Simulation summary

crystal	theory	remark	log10 of the pseudo-first-order rate coefficient (s⁻¹) at 200 °C under 100 Pa of the co-reactant	log10 of the pseudo-first-order rate coefficient (s⁻¹) at 300 °C under 100 Pa of the co-reactant	log10 of the pseudo-first-order rate coefficient (s⁻¹) at 400 °C under 100 Pa of the co-reactant
gas-phase reaction WCl4 + H2 → WHCl3 + HCl	transition-state theory on ωB97M-V//PBE0-D3(BJ)	not checked against measurements; oxidative addition wasn't searched	-8.6	-6.2	-4.5